| compound | space group | case | functional | calculated HOMO-LUMO gap [eV] |
|---|---|---|---|---|
| SnGe | P-6m2 | Si substituting for Ge (site 3 of 3), 4.17% Si | HSE06 | 0.000 |
| stannite Cu2HgGeS4 | I-42m | Pb substituting for Cu, 1 in 8 | PBEsol+D3(BJ) | 0.000 |
| AgHg2InS4 | Cm | Sb_Hg defect (site 1 of 2), substitution level 1/8 | LDA | 0.000 |
| Si4Sn | I-4m2 | As_Si defect (site 5 of 5), substitution level 1/40 | r2SCAN | 0.000 |
| As2In4PSb | P-42m | Sb_As[0] defect, supercell size: 32 atoms | SOGGA | 0.027 |
| ZrTi2O6 | C2 | neutral O vacancy (site 2 of 3), 36-atom cell | DD-r2SCANH | 3.838 |
| As2Ge2Te5 | P-3m1 | Nb_As defect, substitution level 1/8 | r2SCAN+rVV10 | 0.000 |
| CaSiSr | P31m | N_i[0] defect, supercell size: 27 atoms | LDA | 0.000 |